Simulation summary

Formula  Symmetry  Theory  Theoretical band gap [eV]  expt.
CoPS  Pmn21, No. 31  GW (G0W0@r2SCAN)  1.13  CoPS (pyrite-type derivative, tetragonal): band gap 0.4 eV (298 K)